CuSe in C2/m, no. 12; rVV10; mean radius of the first coordination shell around the copper site: 2.415 Å